Computed values

DFT-r2SCAN predicts that BaMn2Bi2 (P-3m1) (remark: without scattering by spins) has a lattice thermal conductivity along a at 300 K by the Boltzmann equation in r2SCAN of 4.88 W/(m K), a lattice thermal conductivity along b at 300 K by the Boltzmann equation in r2SCAN of 4.88 W/(m K), a lattice thermal conductivity along c at 300 K by the Boltzmann equation in r2SCAN of 4.18 W/(m K), a mean lattice thermal conductivity with one isotope of each element at 300 K by the Boltzmann equation in r2SCAN of 4.65 W/(m K) and a lattice thermal conductivity in its best direction at 300 K by the Boltzmann equation in r2SCAN of 4.88 W/(m K). r2SCAN+U predicts that F6MgNiRb (Imma, orthorhombic) has a magnetic moment of 0.00 μB/atom. DFT-r2SCAN gives Dy2RhGa3 (Cm) (remark: 4f moments left out) a magnetic moment of 0.00 μB/atom. DFT-r2SCAN gives C3Cr2Ho2 (C2/m, monoclinic) a shear modulus of 80 GPa and a Young's modulus of 207 GPa.